Relaxed structures from a DFT study of the reaction PH3(g) → PH2* + H* (dissociative adsorption) at the two atoms of one dimer (bare Ge and bare Ge) on clean Si(001)-2×1

They can include metastable forms and reference structures, such as a clean host or a free molecule. Learned potentials proposed many of the starting structures, and made any amorphous part.

A slab (Ge2H35PSi110), relaxed in r2SCAN+rVV10 with the first 64 atoms held:
148
Lattice="15.3748 0 0 0 15.3748 0 0 0 25" pbc="T T F"
H 1.922 0.789 6
H 5.766 0.789 6
H 9.609 0.789 6
H 13.453 0.789 6
H 1.922 3.055 6
H 5.766 3.055 6
H 9.609 3.055 6
H 13.453 3.055 6
H 1.922 4.633 6
H 5.766 4.633 6
H 9.609 4.633 6
H 13.453 4.633 6
H 1.922 6.899 6
H 5.766 6.899 6
H 9.609 6.899 6
H 13.453 6.899 6
H 1.922 8.476 6
H 5.766 8.476 6
H 9.609 8.476 6
H 13.453 8.476 6
H 1.922 10.742 6
H 5.766 10.742 6
H 9.609 10.742 6
H 13.453 10.742 6
H 1.922 12.32 6
H 5.766 12.32 6
H 9.609 12.32 6
H 13.453 12.32 6
H 1.922 14.586 6
H 5.766 14.586 6
H 9.609 14.586 6
H 13.453 14.586 6
Si 1.922 1.922 6.968
Si 5.766 1.922 6.968
Si 9.609 1.922 6.968
Si 13.453 1.922 6.968
Si 1.922 5.766 6.968
Si 5.766 5.766 6.968
Si 9.609 5.766 6.968
Si 13.453 5.766 6.968
Si 1.922 9.609 6.968
Si 5.766 9.609 6.968
Si 9.609 9.609 6.968
Si 13.453 9.609 6.968
Si 1.922 13.453 6.968
Si 5.766 13.453 6.968
Si 9.609 13.453 6.968
Si 13.453 13.453 6.968
Si 0 1.922 8.327
Si 3.844 1.922 8.327
Si 7.687 1.922 8.327
Si 11.531 1.922 8.327
Si 0 5.766 8.327
Si 3.844 5.766 8.327
Si 7.687 5.766 8.327
Si 11.531 5.766 8.327
Si 0 9.609 8.327
Si 3.844 9.609 8.327
Si 7.687 9.609 8.327
Si 11.531 9.609 8.327
Si 0 13.453 8.327
Si 3.844 13.453 8.327
Si 7.687 13.453 8.327
Si 11.531 13.453 8.327
Si 3.89 0 9.673
Si 7.648 0 9.674
Si 11.57 0.002 9.69
Si 15.338 0 9.693
Si 3.878 3.842 9.692
Si 7.652 3.845 9.696
Si 11.566 3.845 9.681
Si 15.329 3.843 9.673
Si 3.892 7.687 9.673
Si 7.651 7.688 9.677
Si 11.571 7.685 9.691
Si 15.338 7.687 9.693
Si 3.877 11.532 9.69
Si 7.653 11.53 9.695
Si 11.57 11.529 9.677
Si 15.329 11.532 9.672
Si 1.94 0 10.938
Si 9.6 0.001 10.939
Si 1.903 3.843 10.941
Si 1.941 7.688 10.937
Si 9.604 7.687 10.945
Si 1.903 11.532 10.939
Si 9.619 3.852 10.961
Si 9.624 11.521 10.953
Si 5.767 0 11.123
Si 13.451 3.841 11.123
Si 5.77 7.688 11.125
Si 5.76 11.533 11.149
Si 13.452 11.534 11.121
Si 13.453 -0.001 11.156
Si 5.762 3.841 11.153
Si 13.453 7.688 11.157
Si 1.921 1.92 12.267
Si 9.603 1.919 12.273
Si 1.922 5.767 12.265
Si 9.599 5.78 12.29
Si 1.92 9.609 12.264
Si 9.602 9.592 12.278
Si 1.919 13.454 12.266
Si 9.61 13.458 12.258
Si 5.765 1.906 12.548
Si 13.449 1.933 12.549
Si 13.455 5.748 12.545
Si 5.765 5.774 12.543
Si 5.769 9.603 12.54
Si 13.446 9.628 12.543
Si 13.442 13.44 12.548
Si 5.768 13.467 12.543
Si 3.739 1.808 13.8
Si 7.785 1.801 13.809
Si 0.103 2.031 13.8
Si 11.421 2.023 13.802
Si 11.432 5.637 13.797
Si 0.106 5.652 13.8
Si 3.74 5.878 13.796
Si 7.772 5.878 13.818
Si 3.742 9.498 13.792
Si 7.798 9.508 13.779
Si 0.1 9.72 13.796
Si 11.425 9.763 13.797
Si 0.098 13.342 13.798
Si 11.415 13.331 13.803
Si 3.74 13.569 13.797
Si 7.813 13.555 13.76
Si 2.868 3.844 14.531
Si 8.653 3.842 14.524
Si 0.978 7.688 14.53
Si 2.864 11.532 14.521
Si 0.978 15.372 14.534
Si 10.547 15.362 14.522
Ge 10.595 7.702 14.638
Si 8.542 11.532 14.734
Si 10.875 3.835 15.241
Si 0.644 11.53 15.247
Si 8.324 15.353 15.242
Si 3.204 0 15.262
Si 0.646 3.841 15.252
Si 3.205 7.69 15.254
Si 10.899 11.542 15.299
Ge 8.206 7.703 15.41
P 7.614 11.568 16.83
H 6.206 11.572 16.909
H 7.95 12.685 17.617
H 7.946 10.49 17.67
